DFT results

In experiments on KBr (Fm-3m), a = 6.59 Å (298 K).
Q: What does HSEsol give for rock salt KBr?
A: The lattice constant a is 6.550 Å.